Computed values

HISS gives an O vacancy near the interface of amorphous HfO2 on monolayer WSe2 (6.3 Å into the amorphous HfO2 from interface 1, total charge 0, reaction: among the atoms of the O vacancy + H2, a step that breaks Hf-O, Hf-O, Hf-O and Hf-H and forms Hf-H and Hf-O) (remark: one path at one site in one model; a more direct path may be much lower; not checked against measurements) an energy of the transition state relative to the neutral site alone and H2 in the gas of -0.95 eV.